Relaxed structures from a DFT study of these cases:
- MoF6 adsorbed on hydroxylated wurtzite ZnO(0001), with 5.6 bridging OH per nm²
- the reaction MoF6 → MoF5* + F* on hydroxylated wurtzite ZnO(0001), with 5.6 bridging OH per nm²
- the reaction O-H* + MoF6 → O-MoF5* + HF (with that O pulled off the surface in the product's settled form) on hydroxylated wurtzite ZnO(0001), with 5.6 bridging OH per nm²

They can include metastable forms and reference structures, such as a clean host or a free molecule. Learned potentials proposed many of the starting structures, and made any amorphous part.

A slab (F6H12MoO54Zn48), relaxed in r2SCAN+rVV10 with the first 54 atoms held:
121
Lattice="11.174 0 0 -5.587 9.677 0 0 0 30" pbc="T T F"
H 0.863 1.576 6
H 6.45 1.576 6
H 0.863 4.802 6
H 6.45 4.802 6
H 0.863 8.027 6
H 6.45 8.027 6
O 0.86 1.577 6.964
O 6.447 1.577 6.964
O 3.672 3.197 6.997
O 9.259 3.197 6.997
O 0.86 4.803 6.964
O 6.447 4.803 6.964
O -1.915 6.423 6.997
O 3.672 6.423 6.997
O 0.86 8.028 6.964
O 6.447 8.029 6.964
O -1.915 9.648 6.997
O 3.672 9.648 6.997
Zn 4.475 1.585 7.592
Zn 10.062 1.585 7.592
Zn 1.898 3.19 7.626
Zn 7.486 3.19 7.626
Zn -1.112 4.81 7.592
Zn 4.475 4.81 7.592
Zn -3.688 6.416 7.626
Zn 1.898 6.416 7.626
Zn -1.112 8.036 7.592
Zn 4.475 8.036 7.592
Zn -3.688 9.642 7.626
Zn 1.898 9.642 7.626
O 4.606 1.587 9.586
O 10.193 1.587 9.586
O 1.752 3.179 9.559
O 7.339 3.179 9.559
O -0.981 4.812 9.586
O 4.606 4.812 9.586
O 1.752 6.405 9.559
O 7.339 6.405 9.559
O -0.981 8.038 9.586
O 4.606 8.038 9.586
O -3.836 9.63 9.559
O 1.752 9.63 9.559
Zn 3.638 3.2 10.166
Zn 9.225 3.2 10.166
Zn -1.949 6.425 10.166
Zn 3.638 6.425 10.166
Zn -1.949 9.651 10.166
Zn 3.638 9.651 10.166
Zn 0.864 1.565 10.272
Zn 6.451 1.565 10.272
Zn 0.864 4.791 10.272
Zn 6.451 4.79 10.272
Zn 0.864 8.016 10.272
Zn 6.451 8.016 10.272
O 9.197 0.003 12.124
O 3.59 3.179 12.129
O 9.18 3.215 12.13
O 3.59 6.422 12.129
O -2.008 6.453 12.135
O -1.959 9.625 12.145
O 0.875 1.549 12.241
O 6.483 1.613 12.212
O 0.888 4.763 12.236
O 6.455 4.79 12.213
O 0.893 8.013 12.245
O 6.43 8.018 12.211
Zn 4.584 1.585 12.705
Zn 10.132 1.615 12.735
Zn -1.041 4.831 12.681
Zn 4.554 4.801 12.702
Zn 4.529 8.049 12.721
Zn -1.009 8.016 12.765
Zn 7.381 0 12.891
Zn 1.801 3.146 12.936
Zn 1.794 6.377 12.922
Zn 7.331 6.406 12.916
Zn -3.79 9.593 12.884
Zn 7.379 3.213 12.978
O 4.593 1.57 14.629
O 4.478 4.801 14.617
O -1.031 4.937 14.601
O 4.434 8.092 14.645
O 10.131 1.704 14.683
O -0.953 8.002 14.747
O 7.386 0.044 14.854
O 7.277 6.435 14.877
O -3.748 9.526 14.879
O 1.802 3.059 14.981
O 7.426 3.295 14.956
O 1.776 6.307 14.953
Zn -2.016 6.464 15.306
Zn -1.852 9.647 15.258
Zn 9.265 0.071 15.386
Zn 0.755 1.412 15.407
Zn 3.738 3.164 15.377
Zn -1.858 3.332 15.402
Zn 0.734 4.681 15.422
Zn 3.705 6.424 15.354
Zn 0.904 8.053 15.356
Zn 6.346 1.704 15.631
Zn 6.225 4.837 15.621
Zn 6.203 8.009 15.579
O 10.929 0.061 16.657
O 5.26 3.273 16.695
O 5.263 6.463 16.694
F 4.97 0.235 16.871
O -0.509 3.899 16.874
O -1.821 6.192 17.297
O 1.145 8.117 17.338
F 7.146 1.044 17.382
H -1.261 5.387 17.423
H 10.84 0.084 17.616
H 5.238 3.041 17.631
H -0.244 3.334 17.607
H 5.155 6.452 17.649
H -1.505 6.932 17.862
Mo 0.59 9.275 18.508
F -1.157 8.4 18.582
F 5.33 1.14 19.178
F 2.241 9.641 19.305
F 0.591 8.258 20.062

A slab (F6H12MoO54Zn48), relaxed in r2SCAN+rVV10 with the first 54 atoms held:
121
Lattice="11.174 0 0 -5.587 9.677 0 0 0 30" pbc="T T F"
H 0.863 1.576 6
H 6.45 1.576 6
H 0.863 4.802 6
H 6.45 4.802 6
H 0.863 8.027 6
H 6.45 8.027 6
O 0.86 1.577 6.964
O 6.447 1.577 6.964
O 3.672 3.197 6.997
O 9.259 3.197 6.997
O 0.86 4.803 6.964
O 6.447 4.803 6.964
O -1.915 6.423 6.997
O 3.672 6.423 6.997
O 0.86 8.028 6.964
O 6.447 8.029 6.964
O -1.915 9.648 6.997
O 3.672 9.648 6.997
Zn 4.475 1.585 7.592
Zn 10.062 1.585 7.592
Zn 1.898 3.19 7.626
Zn 7.486 3.19 7.626
Zn -1.112 4.81 7.592
Zn 4.475 4.81 7.592
Zn -3.688 6.416 7.626
Zn 1.898 6.416 7.626
Zn -1.112 8.036 7.592
Zn 4.475 8.036 7.592
Zn -3.688 9.642 7.626
Zn 1.898 9.642 7.626
O 4.606 1.587 9.586
O 10.193 1.587 9.586
O 1.752 3.179 9.559
O 7.339 3.179 9.559
O -0.981 4.812 9.586
O 4.606 4.812 9.586
O 1.752 6.405 9.559
O 7.339 6.405 9.559
O -0.981 8.038 9.586
O 4.606 8.038 9.586
O -3.836 9.63 9.559
O 1.752 9.63 9.559
Zn 3.638 3.2 10.166
Zn 9.225 3.2 10.166
Zn -1.949 6.425 10.166
Zn 3.638 6.425 10.166
Zn -1.949 9.651 10.166
Zn 3.638 9.651 10.166
Zn 0.864 1.565 10.272
Zn 6.451 1.565 10.272
Zn 0.864 4.791 10.272
Zn 6.451 4.79 10.272
Zn 0.864 8.016 10.272
Zn 6.451 8.016 10.272
O 3.612 3.204 12.115
O 9.21 3.211 12.143
O 3.583 6.412 12.114
O -1.97 9.643 12.136
O 3.601 9.64 12.131
O 0.882 1.556 12.208
O 6.483 1.581 12.218
O 0.845 4.754 12.213
O 6.478 4.791 12.245
O -2.008 6.428 12.171
O 6.462 8.024 12.244
O 0.865 8.064 12.219
Zn 4.571 1.594 12.701
Zn 10.154 1.578 12.707
Zn 4.554 4.813 12.709
Zn 4.54 8.018 12.709
Zn -1.035 4.824 12.787
Zn 1.74 6.399 12.826
Zn -1.028 8.035 12.759
Zn 1.805 3.157 12.904
Zn 7.404 3.166 12.93
Zn -3.781 9.652 12.915
Zn 1.8 9.66 12.94
Zn 7.345 6.412 12.958
O 10.147 1.546 14.632
O 4.572 1.643 14.617
O 4.543 4.873 14.643
O 4.491 7.947 14.644
O -1.017 8.04 14.715
O -1.053 4.882 14.751
O 1.632 6.376 14.76
O 7.419 0.019 14.943
O 1.864 3.081 14.86
O 7.46 3.138 14.928
O -3.741 9.658 14.905
O 7.26 6.417 15.036
Zn 3.508 6.379 15.274
Zn 3.734 0.041 15.356
Zn -1.813 3.173 15.376
Zn 3.729 3.246 15.394
Zn 6.321 4.678 15.429
Zn -1.966 6.467 15.367
Zn 0.819 8.073 15.441
Zn 6.281 8.125 15.435
Zn 3.742 9.61 15.369
Zn 0.807 4.653 15.498
Zn 0.718 1.556 15.591
Zn 6.274 1.573 15.602
O -0.22 3.129 16.658
O 5.36 3.302 16.683
O 5.352 9.514 16.666
O 5.147 0.06 16.786
F 2.284 4.967 16.922
F 3.956 6.576 17.221
O -1.438 6.877 17.338
O 1.538 7.522 17.266
H -1.061 7.777 17.361
H -0.165 3.333 17.598
H 5.199 3.499 17.613
H 5.2 9.331 17.6
H 5.026 0.375 17.687
H -0.783 6.307 17.805
F 0.53 5.428 18.396
Mo 2.255 6.433 18.409
F 3.159 4.991 19.217
F 3.409 7.674 19.197
F 1.36 6.924 19.959

A slab (F6H12MoO54Zn48), relaxed in r2SCAN+rVV10 with the first 54 atoms held:
121
Lattice="11.174 0 0 -5.587 9.677 0 0 0 30" pbc="T T F"
H 0.863 1.576 6
H 6.45 1.576 6
H 0.863 4.802 6
H 6.45 4.802 6
H 0.863 8.027 6
H 6.45 8.027 6
O 0.86 1.577 6.964
O 6.447 1.577 6.964
O 3.672 3.197 6.997
O 9.259 3.197 6.997
O 0.86 4.803 6.964
O 6.447 4.803 6.964
O -1.915 6.423 6.997
O 3.672 6.423 6.997
O 0.86 8.028 6.964
O 6.447 8.029 6.964
O -1.915 9.648 6.997
O 3.672 9.648 6.997
Zn 4.475 1.585 7.592
Zn 10.062 1.585 7.592
Zn 1.898 3.19 7.626
Zn 7.486 3.19 7.626
Zn -1.112 4.81 7.592
Zn 4.475 4.81 7.592
Zn -3.688 6.416 7.626
Zn 1.898 6.416 7.626
Zn -1.112 8.036 7.592
Zn 4.475 8.036 7.592
Zn -3.688 9.642 7.626
Zn 1.898 9.642 7.626
O 4.606 1.587 9.586
O 10.193 1.587 9.586
O 1.752 3.179 9.559
O 7.339 3.179 9.559
O -0.981 4.812 9.586
O 4.606 4.812 9.586
O 1.752 6.405 9.559
O 7.339 6.405 9.559
O -0.981 8.038 9.586
O 4.606 8.038 9.586
O -3.836 9.63 9.559
O 1.752 9.63 9.559
Zn 3.638 3.2 10.166
Zn 9.225 3.2 10.166
Zn -1.949 6.425 10.166
Zn 3.638 6.425 10.166
Zn -1.949 9.651 10.166
Zn 3.638 9.651 10.166
Zn 0.864 1.565 10.272
Zn 6.451 1.565 10.272
Zn 0.864 4.791 10.272
Zn 6.451 4.79 10.272
Zn 0.864 8.016 10.272
Zn 6.451 8.016 10.272
O 3.613 3.17 12.138
O 9.207 3.213 12.141
O 3.62 6.403 12.101
O 3.584 9.652 12.13
O 0.86 1.564 12.22
O 6.476 1.609 12.246
O 0.893 4.739 12.206
O 6.444 4.799 12.215
O -1.974 6.427 12.174
O 6.433 8.038 12.203
O 0.892 8.055 12.234
O -2.001 9.636 12.151
Zn 4.562 1.568 12.73
Zn 10.136 1.573 12.743
Zn -0.985 4.798 12.734
Zn 4.528 8.028 12.736
Zn -1.003 8.058 12.725
Zn 4.538 4.801 12.755
Zn 1.805 6.375 12.826
Zn 7.389 0.001 12.946
Zn 1.808 3.139 12.947
Zn 7.402 3.237 12.927
Zn 7.31 6.428 12.872
Zn -3.845 9.631 12.933
O 4.462 8.001 14.637
O 4.585 1.474 14.688
O 10.061 1.574 14.669
O 4.501 4.776 14.677
O -0.934 4.887 14.705
O 1.766 6.311 14.745
O -0.957 8.046 14.727
O 1.867 3.035 14.928
O 7.47 3.333 14.926
O 7.341 6.453 14.852
O -3.865 9.592 14.905
O 7.34 0.058 14.986
Zn -1.96 6.443 14.987
Zn 0.942 7.962 15.324
Zn -1.989 9.608 15.276
Zn 6.392 1.745 15.419
Zn 3.755 3.134 15.382
Zn -1.794 3.25 15.376
Zn 3.657 6.388 15.485
Zn 3.697 9.595 15.452
Zn 0.651 1.528 15.612
Zn 0.902 4.684 15.561
Zn 6.261 4.857 15.605
Zn 6.198 8.01 15.619
O 5.378 3.063 16.687
O -0.21 3.25 16.69
O 5.448 6.381 16.714
O 5.32 9.654 16.729
F 2.826 7.771 16.886
F 2.138 5.422 17.147
O 0.423 7.334 17.238
O -1.662 9.11 17.305
H -0.933 8.468 17.446
H 5.314 3.076 17.647
H -0.233 3.341 17.648
H 5.173 6.398 17.639
H 5.141 9.591 17.672
H -1.758 9.616 18.117
Mo 1.644 6.992 18.457
F 2.185 8.721 18.946
F 3.402 6.539 19
F 1.135 5.39 19.267
F 0.428 7.511 19.793

A slab (F6H12MoO54Zn48), relaxed in r2SCAN+rVV10 with the first 54 atoms held:
121
Lattice="11.174 0 0 -5.587 9.677 0 0 0 30" pbc="T T F"
H 0.863 1.576 6
H 6.45 1.576 6
H 0.863 4.802 6
H 6.45 4.802 6
H 0.863 8.027 6
H 6.45 8.027 6
O 0.86 1.577 6.964
O 6.447 1.577 6.964
O 3.672 3.197 6.997
O 9.259 3.197 6.997
O 0.86 4.803 6.964
O 6.447 4.803 6.964
O -1.915 6.423 6.997
O 3.672 6.423 6.997
O 0.86 8.028 6.964
O 6.447 8.029 6.964
O -1.915 9.648 6.997
O 3.672 9.648 6.997
Zn 4.475 1.585 7.592
Zn 10.062 1.585 7.592
Zn 1.898 3.19 7.626
Zn 7.486 3.19 7.626
Zn -1.112 4.81 7.592
Zn 4.475 4.81 7.592
Zn -3.688 6.416 7.626
Zn 1.898 6.416 7.626
Zn -1.112 8.036 7.592
Zn 4.475 8.036 7.592
Zn -3.688 9.642 7.626
Zn 1.898 9.642 7.626
O 4.606 1.587 9.586
O 10.193 1.587 9.586
O 1.752 3.179 9.559
O 7.339 3.179 9.559
O -0.981 4.812 9.586
O 4.606 4.812 9.586
O 1.752 6.405 9.559
O 7.339 6.405 9.559
O -0.981 8.038 9.586
O 4.606 8.038 9.586
O -3.836 9.63 9.559
O 1.752 9.63 9.559
Zn 3.638 3.2 10.166
Zn 9.225 3.2 10.166
Zn -1.949 6.425 10.166
Zn 3.638 6.425 10.166
Zn -1.949 9.651 10.166
Zn 3.638 9.651 10.166
Zn 0.864 1.565 10.272
Zn 6.451 1.565 10.272
Zn 0.864 4.791 10.272
Zn 6.451 4.79 10.272
Zn 0.864 8.016 10.272
Zn 6.451 8.016 10.272
O 3.587 3.168 12.145
O 9.166 3.199 12.129
O 3.608 6.383 12.131
O -1.966 6.454 12.127
O 3.601 9.624 12.117
O -1.987 9.66 12.148
O 0.849 1.574 12.21
O 0.873 4.804 12.213
O 6.479 4.827 12.242
O 0.891 7.994 12.224
O 6.463 8.039 12.213
O 6.467 1.586 12.252
Zn 10.12 1.575 12.699
Zn -1.033 4.816 12.689
Zn 4.56 4.775 12.715
Zn 4.556 8.01 12.699
Zn -1.008 8.057 12.745
Zn 4.559 1.578 12.771
Zn 1.746 3.183 12.913
Zn 7.375 3.212 12.941
Zn 1.804 6.385 12.947
Zn 7.405 6.46 12.909
Zn 1.794 9.611 12.894
Zn -3.821 9.654 12.919
O 10.02 1.559 14.62
O -1.093 4.825 14.605
O 4.53 7.958 14.622
O 4.589 1.584 14.747
O 4.587 4.674 14.663
O -0.979 8.13 14.686
O 1.734 0.004 14.894
O 1.687 3.163 14.88
O 1.871 6.314 14.936
O -3.711 6.539 14.901
O 1.807 9.573 14.87
O 7.358 3.268 14.994
Zn 3.58 3.147 15.298
Zn 9.305 3.21 15.341
Zn 3.7 9.575 15.341
Zn -1.97 9.662 15.328
Zn 6.451 1.532 15.383
Zn 6.385 4.957 15.406
Zn 3.767 6.324 15.356
Zn -1.817 6.478 15.368
Zn 0.604 1.561 15.563
Zn 0.646 4.775 15.59
Zn 0.798 7.894 15.55
Zn 6.269 8.067 15.579
O -0.296 3.154 16.708
O -0.28 6.339 16.657
O 5.394 6.306 16.657
O 5.272 9.594 16.678
F 6.071 1.539 17.307
O 3.419 3.344 17.334
F 0.95 8.879 17.324
O -1.574 9.623 17.286
H -0.495 3.172 17.649
H 2.509 3.251 17.636
H 5.302 6.186 17.607
H -0.294 6.616 17.585
H 5.142 9.58 17.631
H 3.964 2.791 17.961
Mo 5.185 0.083 18.565
F -0.339 7.903 18.985
F 4.574 1.874 19.053
F 6.753 0.455 19.514
F -1.512 9.547 20.037

A slab (F6H12MoO54Zn48), relaxed in r2SCAN+rVV10 with the first 54 atoms held:
121
Lattice="11.174 0 0 -5.587 9.677 0 0 0 30" pbc="T T F"
H 0.863 1.576 6
H 6.45 1.576 6
H 0.863 4.802 6
H 6.45 4.802 6
H 0.863 8.027 6
H 6.45 8.027 6
O 0.86 1.577 6.964
O 6.447 1.577 6.964
O 3.672 3.197 6.997
O 9.259 3.197 6.997
O 0.86 4.803 6.964
O 6.447 4.803 6.964
O -1.915 6.423 6.997
O 3.672 6.423 6.997
O 0.86 8.028 6.964
O 6.447 8.029 6.964
O -1.915 9.648 6.997
O 3.672 9.648 6.997
Zn 4.475 1.585 7.592
Zn 10.062 1.585 7.592
Zn 1.898 3.19 7.626
Zn 7.486 3.19 7.626
Zn -1.112 4.81 7.592
Zn 4.475 4.81 7.592
Zn -3.688 6.416 7.626
Zn 1.898 6.416 7.626
Zn -1.112 8.036 7.592
Zn 4.475 8.036 7.592
Zn -3.688 9.642 7.626
Zn 1.898 9.642 7.626
O 4.606 1.587 9.586
O 10.193 1.587 9.586
O 1.752 3.179 9.559
O 7.339 3.179 9.559
O -0.981 4.812 9.586
O 4.606 4.812 9.586
O 1.752 6.405 9.559
O 7.339 6.405 9.559
O -0.981 8.038 9.586
O 4.606 8.038 9.586
O -3.836 9.63 9.559
O 1.752 9.63 9.559
Zn 3.638 3.2 10.166
Zn 9.225 3.2 10.166
Zn -1.949 6.425 10.166
Zn 3.638 6.425 10.166
Zn -1.949 9.651 10.166
Zn 3.638 9.651 10.166
Zn 0.864 1.565 10.272
Zn 6.451 1.565 10.272
Zn 0.864 4.791 10.272
Zn 6.451 4.79 10.272
Zn 0.864 8.016 10.272
Zn 6.451 8.016 10.272
O 3.623 3.158 12.12
O 9.2 3.222 12.131
O -2.002 6.443 12.147
O 3.6 6.395 12.142
O -1.984 9.621 12.123
O 3.613 9.652 12.135
O 0.861 1.594 12.185
O 6.484 1.61 12.236
O 0.884 4.782 12.235
O 6.453 4.806 12.22
O 6.421 7.988 12.19
O 0.889 8.035 12.308
Zn 4.562 1.552 12.732
Zn 10.155 1.602 12.73
Zn -1.032 4.835 12.722
Zn 4.557 4.771 12.745
Zn -1.058 8.034 12.771
Zn 4.548 8.023 12.754
Zn -3.853 9.624 12.819
Zn 7.413 0.03 12.905
Zn 1.821 3.143 12.913
Zn 7.4 3.241 12.935
Zn 1.812 6.362 12.913
Zn 7.336 6.422 12.949
O 10.125 1.637 14.646
O 4.598 1.405 14.656
O 4.484 4.697 14.668
O -1.009 4.932 14.664
O 4.439 8.012 14.673
O -3.947 9.598 14.716
O -1.004 8.036 14.771
O 1.866 3.1 14.869
O 7.461 3.301 14.925
O 7.306 6.422 14.914
O 7.4 0.066 14.994
O 1.768 6.351 15.011
Zn 0.876 8.071 15.078
Zn -2.106 9.607 15.302
Zn 9.363 0.014 15.385
Zn 3.739 3.015 15.446
Zn -1.806 3.266 15.361
Zn 0.781 4.632 15.412
Zn -2.009 6.446 15.36
Zn 3.743 6.351 15.37
Zn 6.357 1.727 15.452
Zn 0.76 1.516 15.63
Zn 6.24 4.82 15.616
Zn 6.275 8.064 15.677
O 10.908 0 16.697
O 5.401 3.062 16.688
O -0.198 3.297 16.662
O 5.295 6.364 16.721
F 2.788 1.3 16.853
F -3.081 8.576 17.004
O -1.278 6.489 17.317
H -0.764 7.314 17.301
O -0.803 9.453 17.497
H 5.181 2.857 17.607
H -0.239 3.392 17.618
H 11.015 0.037 17.654
H 5.193 6.332 17.677
H -1.947 6.737 17.991
Mo 3.429 0.107 18.502
F 1.592 0.396 18.901
F 3.811 1.928 18.867
F -2.41 7.994 19.173
F 4.249 0.085 20.166

A slab (F6H12MoO54Zn48), relaxed in r2SCAN+rVV10 with the first 54 atoms held:
121
Lattice="11.174 0 0 -5.587 9.677 0 0 0 30" pbc="T T F"
H 0.863 1.576 6
H 6.45 1.576 6
H 0.863 4.802 6
H 6.45 4.802 6
H 0.863 8.027 6
H 6.45 8.027 6
O 0.86 1.577 6.964
O 6.447 1.577 6.964
O 3.672 3.197 6.997
O 9.259 3.197 6.997
O 0.86 4.803 6.964
O 6.447 4.803 6.964
O -1.915 6.423 6.997
O 3.672 6.423 6.997
O 0.86 8.028 6.964
O 6.447 8.029 6.964
O -1.915 9.648 6.997
O 3.672 9.648 6.997
Zn 4.475 1.585 7.592
Zn 10.062 1.585 7.592
Zn 1.898 3.19 7.626
Zn 7.486 3.19 7.626
Zn -1.112 4.81 7.592
Zn 4.475 4.81 7.592
Zn -3.688 6.416 7.626
Zn 1.898 6.416 7.626
Zn -1.112 8.036 7.592
Zn 4.475 8.036 7.592
Zn -3.688 9.642 7.626
Zn 1.898 9.642 7.626
O 4.606 1.587 9.586
O 10.193 1.587 9.586
O 1.752 3.179 9.559
O 7.339 3.179 9.559
O -0.981 4.812 9.586
O 4.606 4.812 9.586
O 1.752 6.405 9.559
O 7.339 6.405 9.559
O -0.981 8.038 9.586
O 4.606 8.038 9.586
O -3.836 9.63 9.559
O 1.752 9.63 9.559
Zn 3.638 3.2 10.166
Zn 9.225 3.2 10.166
Zn -1.949 6.425 10.166
Zn 3.638 6.425 10.166
Zn -1.949 9.651 10.166
Zn 3.638 9.651 10.166
Zn 0.864 1.565 10.272
Zn 6.451 1.565 10.272
Zn 0.864 4.791 10.272
Zn 6.451 4.79 10.272
Zn 0.864 8.016 10.272
Zn 6.451 8.016 10.272
O 3.612 3.204 12.115
O 9.21 3.211 12.144
O 3.583 6.412 12.113
O -1.971 9.643 12.136
O 3.601 9.64 12.131
O 0.882 1.556 12.208
O 6.483 1.581 12.218
O 0.845 4.754 12.213
O 6.478 4.791 12.245
O -2.008 6.428 12.171
O 6.463 8.024 12.244
O 0.865 8.064 12.219
Zn 4.571 1.594 12.701
Zn 10.154 1.578 12.708
Zn 4.555 4.813 12.708
Zn 4.54 8.019 12.708
Zn -1.035 4.824 12.787
Zn 1.74 6.399 12.825
Zn -1.028 8.035 12.759
Zn 1.805 3.157 12.904
Zn 7.404 3.166 12.931
Zn -3.781 9.652 12.915
Zn 1.8 9.661 12.94
Zn 7.345 6.412 12.958
O 10.147 1.546 14.632
O 4.572 1.643 14.617
O 4.544 4.873 14.642
O 4.491 7.947 14.643
O -1.017 8.041 14.715
O -1.053 4.883 14.751
O 1.632 6.376 14.759
O 7.419 0.019 14.943
O 1.864 3.081 14.86
O 7.46 3.138 14.929
O -3.741 9.659 14.906
O 7.26 6.418 15.036
Zn 3.509 6.379 15.271
Zn 3.734 0.041 15.356
Zn -1.813 3.174 15.376
Zn 3.729 3.246 15.394
Zn 6.321 4.678 15.43
Zn -1.966 6.468 15.367
Zn 0.819 8.073 15.441
Zn 6.281 8.125 15.436
Zn 3.742 9.61 15.369
Zn 0.807 4.653 15.499
Zn 0.718 1.556 15.591
Zn 6.275 1.572 15.602
O -0.219 3.129 16.658
O 5.36 3.304 16.683
O 5.351 9.512 16.667
O 5.147 0.061 16.786
F 2.286 4.968 16.921
F 3.961 6.575 17.218
O -1.435 6.875 17.337
O 1.542 7.524 17.265
H -1.061 7.776 17.362
H -0.165 3.333 17.598
H 5.197 3.501 17.613
H 5.196 9.325 17.6
H 5.026 0.378 17.687
H -0.777 6.306 17.804
F 0.534 5.431 18.396
Mo 2.261 6.434 18.407
F 3.166 4.991 19.214
F 3.416 7.675 19.192
F 1.369 6.923 19.959

A slab (H12O54Zn48), relaxed in r2SCAN+rVV10 with the first 54 atoms held:
114
Lattice="11.174 0 0 -5.587 9.677 0 0 0 30" pbc="T T F"
H 0.863 1.576 6
H 6.45 1.576 6
H 0.863 4.802 6
H 6.45 4.802 6
H 0.863 8.027 6
H 6.45 8.027 6
O 0.86 1.577 6.964
O 6.447 1.577 6.964
O 3.672 3.197 6.997
O 9.259 3.197 6.997
O 0.86 4.803 6.964
O 6.447 4.803 6.964
O -1.915 6.423 6.997
O 3.672 6.423 6.997
O 0.86 8.028 6.964
O 6.447 8.029 6.964
O -1.915 9.648 6.997
O 3.672 9.648 6.997
Zn 4.475 1.585 7.592
Zn 10.062 1.585 7.592
Zn 1.898 3.19 7.626
Zn 7.486 3.19 7.626
Zn -1.112 4.81 7.592
Zn 4.475 4.81 7.592
Zn -3.688 6.416 7.626
Zn 1.898 6.416 7.626
Zn -1.112 8.036 7.592
Zn 4.475 8.036 7.592
Zn -3.688 9.642 7.626
Zn 1.898 9.642 7.626
O 4.606 1.587 9.586
O 10.193 1.587 9.586
O 1.752 3.179 9.559
O 7.339 3.179 9.559
O -0.981 4.812 9.586
O 4.606 4.812 9.586
O 1.752 6.405 9.559
O 7.339 6.405 9.559
O -0.981 8.038 9.586
O 4.606 8.038 9.586
O -3.836 9.63 9.559
O 1.752 9.63 9.559
Zn 3.638 3.2 10.166
Zn 9.225 3.2 10.166
Zn -1.949 6.425 10.166
Zn 3.638 6.425 10.166
Zn -1.949 9.651 10.166
Zn 3.638 9.651 10.166
Zn 0.864 1.565 10.272
Zn 6.451 1.565 10.272
Zn 0.864 4.791 10.272
Zn 6.451 4.79 10.272
Zn 0.864 8.016 10.272
Zn 6.451 8.016 10.272
O 3.587 3.198 12.127
O 9.171 3.207 12.126
O -2.015 6.432 12.11
O 3.568 6.427 12.136
O -1.986 9.655 12.112
O 3.585 9.664 12.138
O 0.875 1.555 12.241
O 6.487 1.573 12.23
O 0.892 4.795 12.241
O 6.466 4.788 12.231
O 0.903 8.022 12.227
O 6.455 8 12.224
Zn 4.573 1.587 12.675
Zn 10.126 1.603 12.706
Zn -1.04 4.828 12.671
Zn 4.554 4.819 12.685
Zn -1.019 8.029 12.661
Zn 4.542 8.04 12.689
Zn 1.788 3.17 12.925
Zn -3.786 9.596 12.896
Zn 7.375 3.186 12.973
Zn 1.771 6.417 12.984
Zn 7.372 6.396 12.959
Zn 1.778 9.635 12.979
O 4.545 1.607 14.597
O 4.495 4.838 14.613
O -1.058 4.894 14.582
O -1.047 8.058 14.562
O 4.506 8.074 14.621
O 10.125 1.671 14.652
O -3.755 9.552 14.896
O 1.789 3.109 14.969
O 7.399 3.199 14.973
O 1.755 6.39 15.026
O 7.368 6.394 14.951
O 1.801 9.64 14.983
Zn 9.298 0.029 15.321
Zn 3.723 3.203 15.312
Zn 3.688 6.454 15.335
Zn -1.843 9.655 15.293
Zn 0.751 1.452 15.373
Zn -1.863 3.304 15.383
Zn 0.695 4.743 15.448
Zn -1.895 6.485 15.376
Zn 6.259 7.994 15.547
Zn 6.275 1.594 15.583
Zn 6.247 4.807 15.566
Zn 0.615 8.032 15.638
O 5.269 0.041 16.682
O 10.929 0.078 16.669
O 5.28 3.24 16.69
O 5.259 6.472 16.698
O -0.493 3.77 16.837
O -0.622 6.816 16.866
H -0.449 6.024 17.388
H -0.198 3.138 17.498
H 10.856 0.098 17.628
H 5.167 3.235 17.643
H -0.466 9.52 17.61
H 5.155 6.5 17.652
